{"formula": "TiPd2Sb", "sg": "P4/mmm, tetragonal", "xc": "r2SCAN+SOC", "DOS within ~0.2 eV of E_F [states/eV per atom]": 0.544, "⟨v_F⟩ [10⁵ m/s]": 3.385}
{"formula": "Sc2Sb2S3Te3", "sg": "R-3m, rhombohedral", "xc": "HSE06+D3(BJ)", "enthalpy of formation [eV atom⁻¹]": -1.11}
{"formula": "HfPtPb", "sg": "F-43m, cubic", "case": "fixed HfNiPb cell", "xc": "OFR2", "calculated direct gap E_g,dir [eV]": 2.085}
{"formula": "TiIr4Al3", "sg": "I4/mmm, tetragonal", "xc": "PET-OMat-S (machine-learned potential)", "enthalpy of formation [eV atom⁻¹]": -0.95}